{"formula": "SnTiPbBaO₆", "sg": "Pmmm", "xc": "r2SCAN+rVV10", "remark": "doubtful", "mean electron mass [m_e]": 0.40}
{"formula": "Ti₂TeSe₆", "case": "vanadium-on-Te substitution in a sheet, 1 in 5", "xc": "DFT (r2SCAN)", "ionization energy [eV]": 5.73}
{"formula": "ZnN6", "sg": "C2", "case": "Au substituting for Zn, 12.5% Au", "xc": "hybrid DFT (HSE06)", "calculated widest gap near the Fermi level [eV]": 2.466, "calculated gap between filled and empty levels [eV]": 1.530, "net spin moment of the cell [μB]": 1, "largest spin moment on one atom [μB]": 0.435}
{"formula": "Ti5In2Sb", "sg": "I4/mmm", "case": "(100) surface, 8.3 Å film", "xc": "hybrid DFT (HSE06)", "calculated band gap [eV]": 0.00}
{"formula": "Al₂GaN₃", "sg": "Cc", "case": "(010) surface plane, 4.7 Å film", "xc": "hybrid DFT (HSE06)", "electron affinity [eV]": 3.25}
{"formula": "CrTaN", "sg": "P31m", "case": "C-on-N substitution (site 2 of 2), 1 in 9", "xc": "rev-vdW-DF2", "density of states within about 0.4 eV of the Fermi level [states/eV per atom]": 0.710}
{"formula": "Mg3PtGa3Ge2", "sg": "P-62m", "case": "As substituting for Ge, 25% As", "xc": "DFT (LDA)", "density of states within about 0.4 eV of the Fermi level [states/eV per atom]": 0.223}
{"formula": "Rh₈V", "sg": "I4/mmm", "xc": "DFT (LDA)", "density of states within about 0.2 eV of the Fermi level [states/eV per atom]": 1.112}